Calculated properties

amorphous HfO2 on monolayer WSe2, O atom (bonded to 2 Hf at 1.94 to 1.97 Å with an angle of 110°; 3.3 Å from the defect's centre; 1.3 Å into the amorphous HfO2 from the interface) at an O vacancy (charge 0; 4.2 Å into the amorphous HfO2 from the interface) in a stack by r2SCAN ΔSCF on HSE06+D3(BJ) geometries (remark: atoms' shifts narrowly missed their lab check; one small model of the interface) => oxygen 1s binding energy minus its average over the interior of the amorphous HfO$_{2}$ lacking the defect -1.34 eV
amorphous In-Ga oxide (In:Ga = 1:5), O atom (neighbours Ga at 1.85 Å (which has 4 O), Ga at 1.87 Å (3 O), Ga at 1.92 Å (4 O); 2.62 Å from the defect) at an O vacancy holding two H (charge 0; as two H on metals; the missing O was bonded to 3 Ga; nearest metals Ga at 1.9 Å, Ga at 2.0 Å, Ga at 2.1 Å, Ga at 3.7 Å and Ga at 3.9 Å) by r2SCAN ΔSCF (remark: not checked against measurements; a learned potential made the glass) => E$_{B}$(O 1s) − ⟨E$_{B}$(O 1s, defect-free film)⟩ 0.56 eV
a-InGaO (In:Ga = 2:1), O atom (neighbours In at 2.02 Å (which has 5 O), In at 2.05 Å (5 O), In at 2.19 Å (6 O); 2.14 Å from the defect) at an O vacancy (charge +2; the missing O was bonded to 4 In; nearest metals In at 2.3 Å, In at 2.3 Å, In at 2.5 Å, In at 2.7 Å and Ga at 3.8 Å) by HSE06 ΔSCF on r2SCAN geometries (remark: not checked against measurements; a learned potential made the glass; without the cell's charged background, about 0.2 eV higher per unit of positive charge) => E$_{B}$(O 1s) − ⟨E$_{B}$(O 1s, defect-free film)⟩ -0.35 eV
amorphous In-Ga oxide (In:Ga = 1:1), O atom (neighbours Ga at 1.84 Å (which has 3 O), In at 2.15 Å (6 O), In at 2.16 Å (5 O); 2.44 Å from the defect) at an O vacancy holding one H (charge -1; as H on metal; the missing O was bonded to 2 In and 1 Ga; nearest metals Ga at 1.5 Å, In at 1.8 Å, In at 2.3 Å, Ga at 3.0 Å and Ga at 3.3 Å) by LAK ΔSCF on r2SCAN geometries (remark: not checked against measurements; a learned potential made the glass; it may ionize in a larger cell; metals trap two of the electrons, and in HSE06 such forms are almost never as stable as charge +1; without the cell's charged background, about 0.2 eV higher per unit of positive charge) => E$_{B}$(O 1s) − ⟨E$_{B}$(O 1s, defect-free film)⟩ -0.87 eV